With PW91, we obtain for hcp magnesium (P6₃/mmc) (under an applied pressure of 3 GPa) (remark: doubtful) an electronic density of states near the Fermi level (within about 0.2 eV) of 0.357 states/eV per atom.
With PET-MAD-S 1.6+D3(BJ) (machine-learned potential), we obtain for Zr₄S₇Se (P3m1) a C44 of 9.91 GPa and a Voigt-Reuss-Hill Poisson ratio ν_VRH of 0.234.
With DFT (PBEsol), we obtain for NbMoN2 (P-6m2) (-2% biaxial strain in the (0001) plane) an electronic density of states near the Fermi level (within about 0.2 eV) of 0.458 states/eV per atom, a mean Fermi speed of 3.933 10⁵ m/s, a strain energy Es of 18.20 meV atom⁻¹ and a mean in-plane stress (negative in compression) of -14.56 GPa.
Calculations on Ga4SiO8 (C2/m) with DFT (PBEsol) yield a ΔEf of -2.14 eV atom⁻¹.
With MACE-MPA-0 (machine-learned potential), we obtain for PdFe₂ (C2/c) a G_VRH of 38.73 GPa, a Young's modulus E in the Hill approximation of 106.8 GPa, a Voigt-Reuss-Hill Poisson ratio ν_VRH of 0.378, a longitudinal wave speed cL in a polycrystal of 4.680 km/s, a speed of sound (shear waves, polycrystal) of 2.074 km/s and an elastic-constant Debye temperature TD of 293.3 K.
With WC, we obtain for Ni₃PtSi₄ (Pm) (under +2.25% shear between [100] and [010]) an electronic density of states near the Fermi level (within about 0.2 eV) of 0.306 states/eV per atom.
With CHGNet 0.3.0 (machine-learned potential), we obtain for PbTe (lead telluride) (P6₃/mmc) (-3% biaxial strain parallel to (0001)) a strain energy Es of 7.272 meV atom⁻¹ and a mean in-plane stress (negative in compression) of -1.056 GPa.
Calculations on Sn7Si5 (C2) with PET-MAD-S 1.6 (machine-learned potential) yield an elastic-constant Debye temperature TD of 271.3 K.